DFT results

1. FeLiNbO4 (No. 74), uniaxially strained by -2.4% along [100]: DFT (LDA) unit-cell parameter a 5.667 angstrom, length of lattice vector b 6.093 angstrom, unit cell dimension c 8.588 angstrom, density ρ 4.920 g/cc, avg. NN distance r_NN 1.969 angstrom, smallest first-neighbour distance of lithium 1.952 angstrom
2. GeMn2Ni4Zn (No. 12), uniaxially strained by -2.4% along [001]: DFT (LDA) magnetic moment 1.01 μ_B/atom